DFT results

HfO2: monoclinic HfO2 with 1 O and 1 H added, in charge state +1, structure 37b59a / PBEsol / net change in energy since the start: 0.25 eV
Si: silicon with 1 P added and 3 Si removed, in charge state −1, structure 756b49 / DFT-r2SCAN / net change in energy since the start: -0.60 eV
MgO: MgO with 2 B and 1 N added, and 1 Mg and 1 O removed, in charge state +1, structure a4c6ec / PBEsol / net change in energy since the start: -0.43 eV
SiC: 4H-SiC with 2 C and 3 O added, in charge state −1, structure c03971 / DFT-r2SCAN / net change in energy since the start: 0.50 eV